Calculated properties

Calculations on In2TeCl6 in Fm-3m, no. 225 with r2SCAN+rVV10 yield an energy of formation of -0.9 eV per atom.